DFT results

Task: estimate the r²SCAN+rVV10 on rescaled r²SCAN geometries result for S at a vacancy trap site in Pt in Fm$\bar{3}$m (S next to 8 Pt, including the vacancy's formation, S taken from H2S with release of H2) (remark: not checked against measurements; run without spin, though r2SCAN would give the crystal moments).
Answer: solution energy without ZPE correction 1.23 eV and ZPE-corrected solution energy (ZPE from r2SCAN) 1.13 eV

Task: estimate the optB86b-vdW on r²SCAN geometries result for Re on Nb's site in NbC in Fm-3m (remark: not checked against measurements).
Answer: Re impurity formation energy, referenced to bulk Re and bulk Nb 2.69 eV

Task: estimate the r2SCAN result for Be$_{Zr}$ in Zr in P6$_3$/mmc (remark: not checked against measurements).
Answer: dissolution energy of Be, referenced to bulk Be 0.80 eV

Task: estimate the r2SCAN result for Ga on Ta's site in TaC in Fm-3m (remark: not checked against measurements).
Answer: Ga impurity formation energy, referenced to bulk Ga and bulk Ta 3.79 eV

Task: estimate the r2SCAN result for Pt$_{O}$ in iridium oxide IrO$_2$ in P4$_2$/mnm (rich limits set by the pure elements or spontaneous vacancies, ignoring other compounds) (remark: not checked against measurements).
Answer: defect formation energy of dissolved Pt, Ir-rich chemical potentials, bulk Pt reference 5.38 eV and defect formation energy of dissolved Pt, O-rich chemical potentials, bulk Pt reference 6.81 eV

Task: estimate the r2SCAN result for an V atom dissolved interstitially in amorphous Ru$_{37}$Ta$_{37}$N$_{26}$ (relaxed from the largest voids, mean over sites) (remark: not checked against measurements; a learned potential made the glass).
Answer: E$_{sol}$ (ref. bulk V) -0.20 eV

Task: estimate the r2SCAN result for Mn$_{Al}$ in vanadium aluminum carbide V$_2$AlC in P6$_3$/mmc (remark: not checked against measurements).
Answer: Mn impurity formation energy, referenced to bulk Mn and bulk Al 0.79 eV

Task: estimate the r²SCAN+rVV10 on r²SCAN geometries result for an Co atom dissolved interstitially in amorphous TeO$_2$ (charge +1, Fermi level at mid-gap, mean over cells' lowest sites) (remark: not checked against measurements; a learned potential made the glass; charge or spin leaves the guest in some cells).
Answer: E$_{sol}$ (ref. bulk Co) -0.15 eV and solution energy relative to a free cobalt atom -5.04 eV

Q: What does PBEsol on r²SCAN geometries give for a-SiOC with 9% C and no H, with a single Rh interstitial (charge +1, Fermi level at mid-gap, mean over cells' lowest sites) (remark: not checked against measurements; the glass is a bond-switching model; this method may prefer other sites)?
A: The E$_{sol}$ (ref. bulk Rh) is 3.61 eV and the solution energy relative to a free rhodium atom is -3.06 eV.

Task: estimate the RPBE on rescaled r²SCAN geometries result for the bound S–vacancy pair, with the vacancy on the Mo site, in molybdenum carbide Mo$_2$C in Pbcn (S next to 4 Mo and 2 C, host C displaced off the lattice sites, including the vacancy's formation, S taken from S2 gas, removed Mo referred to the pure element) (remark: not checked against measurements).
Answer: solution energy without ZPE correction 2.29 eV and ZPE-corrected solution energy (ZPE from r2SCAN) 2.32 eV

Task: estimate the PBEsol on rescaled r²SCAN geometries result for the bound B–vacancy pair, with the vacancy on the Sc site, in ScAl intermetallic in Pm$\bar{3}$m (B next to 4 Al and 3 Sc, including the vacancy's formation, B taken from B2H6 with release of H2, removed Sc referred to the pure element) (remark: not checked against measurements; a site further from the vacancy may bind it more).
Answer: solution energy without ZPE correction 2.69 eV and ZPE-corrected solution energy (ZPE from r2SCAN) 2.32 eV

Q: What does RPBE on r²SCAN geometries give for Mg$_{Ta}$ in tantalum nitride Ta$_4$N$_5$ in I4/m (remark: not checked against measurements)?
A: The Mg impurity formation energy, referenced to bulk Mg and bulk Ta is 0.15 eV.

Task: estimate the r²SCAN+rVV10 result for one He atom in a-SiOₓ (x = 1.75, Si$_{40}$O$_{70}$ model) (at one cell's lowest site, centred 3.09 Å from the nearest atom of the undisturbed glass, closest contact He to O 3.10 Å) (remark: not checked against measurements; the glass is a bond-switching model).
Answer: incorporation energy relative to the isolated gas species (negative if bound) -0.04 eV and ZPE correction to E$_{sol}$ 0.01 eV

Q: What does DD-PBE0 on r²SCAN geometries give for an extra Mn atom in fluorosilicate glass (SiOF) with 7% F (charge 0, mean over cells' lowest sites) (remark: not checked against measurements; the glass is a bond-switching model)?
A: The solution energy relative to a free manganese atom is -0.53 eV.

Q: What does PBEsol on r²SCAN geometries give for vanadium at the Ru position in RuAl intermetallic in Pm$\bar{3}$m (rich limits set by the pure elements or spontaneous vacancies, ignoring other compounds) (remark: not checked against measurements)?
A: The defect formation energy of dissolved V, Ru-rich chemical potentials, bulk V reference is 0.80 eV and the defect formation energy of dissolved V, Al-rich chemical potentials, bulk V reference is -0.45 eV.

Task: estimate the r2SCAN result for an Mg atom dissolved interstitially in amorphous W$_{64}$B$_{20}$N$_{16}$ (relaxed from the largest voids, mean over sites) (remark: not checked against measurements; a learned potential made the glass; the glass settled further at some sites).
Answer: E$_{sol}$ (ref. bulk Mg) 0.70 eV

Q: What does r2SCAN give for F at a vacancy trap site in Au in Fm$\bar{3}$m (F next to 12 Au, including the vacancy's formation, F taken from F2 gas) (remark: not checked against measurements; it has a very soft mode at the vacancy, so its vibrations are rough)?
A: The E$_{sol}$ (with ZPE) is -1.15 eV.

Q: What does rev-vdW-DF2 on r²SCAN+rVV10 geometries give for one triplet O2 molecule in amorphous Y2Si2O7 (at one cell's lowest site, centred 2.36 Å from the nearest atom of the undisturbed glass, closest contact O to Y 2.55 Å) (remark: not checked against measurements; a learned potential made the glass; the search can miss sites where the gas takes an electron or reacts)?
A: The incorporation energy relative to the isolated gas species (negative if bound) is 0.25 eV.

Task: estimate the RPBE on rescaled r²SCAN geometries result for F$_{i}$ in titanium aluminum nitride Ti$_2$AlN in P6$_3$/mmc (most stable site, F next to 3 Al and 2 Ti, F taken from F2 gas) (remark: not checked against measurements).
Answer: solution energy without ZPE correction -2.03 eV and ZPE-corrected solution energy (ZPE from r2SCAN) -2.02 eV

Task: estimate the r2SCAN result for Y$_{Al}$ in Al in Fm$\bar{3}$m (remark: not checked against measurements).
Answer: dissolution energy of Y, referenced to bulk Y -0.23 eV

Task: estimate the RPBE on r²SCAN geometries result for Ir$_{Si}$ in nickel silicide Ni$_3$Si in Pm$\bar{3}$m (rich limits set by the pure elements or spontaneous vacancies, ignoring other compounds) (remark: not checked against measurements).
Answer: defect formation energy of dissolved Ir, Ni-rich chemical potentials, bulk Ir reference 1.02 eV and defect formation energy of dissolved Ir, Si-rich chemical potentials, bulk Ir reference 2.73 eV

Q: What does PBEsol on r²SCAN geometries give for an Re atom dissolved interstitially in amorphous Ir$_{45}$Ta$_{55}$ (relaxed from the largest voids, mean over sites) (remark: not checked against measurements; a learned potential made the glass)?
A: The E$_{sol}$ (ref. bulk Re) is 0.48 eV and the E$_{sol}$(TS) of the lowest-barrier hop, ref. bulk Re is 2.06 eV.

Task: estimate the DD-PBE0 on r²SCAN geometries result for an Ru atom dissolved interstitially in amorphous Y$_2$O$_3$ (charge 0, mean over cells' lowest sites) (remark: not checked against measurements; a learned potential made the glass; the glass settled further in some cells).
Answer: solution energy relative to a free ruthenium atom -2.35 eV

Q: What does r²SCAN on r²SCAN+rVV10 geometries give for one Ar atom in amorphous TiSi$_2$O$_6$ network (at one cell's lowest site, centred 3.07 Å from the nearest atom of the undisturbed glass, closest contact Ar to O 3.14 Å) (remark: not checked against measurements; a learned potential made the glass)?
A: The incorporation energy relative to the isolated gas species (negative if bound) is -0.06 eV.

Q: What does optB86b-vdW on r²SCAN geometries give for Mg on Ti's site in Ti5Si3 in P63/mcm (the lowest of the inequivalent sites) (remark: not checked against measurements)?
A: The Mg impurity formation energy, referenced to bulk Mg and bulk Ti is 1.35 eV.

Task: estimate the RPBE on rescaled r²SCAN geometries result for I$_{i}$ in RhAl intermetallic in Pm$\bar{3}$m (most stable site, I next to 2 Al and 4 Rh, host Al displaced off the lattice sites, I taken from I2 gas) (remark: not checked against measurements; the small cell strains the interstitial, raising its energy).
Answer: solution energy without ZPE correction 11.43 eV and ZPE-corrected solution energy (ZPE from r2SCAN) 11.47 eV

Task: estimate the optB86b-vdW on r²SCAN geometries result for Na$_{Mo}$ in molybdenum nitride Mo$_2$N in I4$_1$/amd (remark: not checked against measurements; the host's order may not be its lowest; the perfect host can distort, which makes this less sure; may not be converged with the cell's size).
Answer: Na impurity formation energy, referenced to bulk Na and bulk Mo 0.49 eV

Q: What does PBE0-D3(BJ) on r²SCAN+rVV10 geometries give for one Xe atom in SiO$_2$ (amorphous, ordinary density, from bond switching) (at one cell's lowest site, centred 2.8 Å from the nearest atom of the undisturbed glass, closest contact Xe to O 3.04 Å) (remark: not checked against measurements; the glass is a bond-switching model)?
A: The incorporation energy relative to the isolated gas species (negative if bound) is 0.02 eV.

Task: estimate the PBEsol on r²SCAN geometries result for Sc$_{Al}$ in NiAl intermetallic in Pm$\bar{3}$m (remark: not checked against measurements).
Answer: Sc impurity formation energy, referenced to bulk Sc and bulk Al 0.53 eV

Q: What does RPBE on r²SCAN geometries give for Hf on Mo's site in Mo3Si in Pm-3n (rich limits set by the pure elements or spontaneous vacancies, ignoring other compounds) (remark: not checked against measurements)?
A: The defect formation energy of dissolved Hf, Mo-rich chemical potentials, bulk Hf reference is 0.00 eV and the defect formation energy of dissolved Hf, Si-rich chemical potentials, bulk Hf reference is -0.41 eV.

Task: estimate the optB86b-vdW on r²SCAN geometries result for La$_{Ti}$ in titanium silicide TiSi$_2$ in Cmcm (rich limits set by the pure elements or spontaneous vacancies, ignoring other compounds) (remark: not checked against measurements).
Answer: defect formation energy of dissolved La, Ti-rich chemical potentials, bulk La reference 3.05 eV and defect formation energy of dissolved La, Si-rich chemical potentials, bulk La reference 1.36 eV

Q: What does r2SCAN give for Hf$_{Ru}$ in RuTi intermetallic in Pm$\bar{3}$m (remark: not checked against measurements; may not be converged with the cell's size)?
A: The Hf impurity formation energy, referenced to bulk Hf and bulk Ru is 3.06 eV.